r²SCAN gives substitutional Mn on the Al sublattice at the Σ3 (112)/[1-10] STGB in L1_2 Al3Sc (one segregated atom for every 1.64 nm² of boundary) (remark: not checked against measurements) a lowest segregation energy, referenced to a substitutional site in bulk Al3Sc (negative values favour segregation) of -0.14 eV.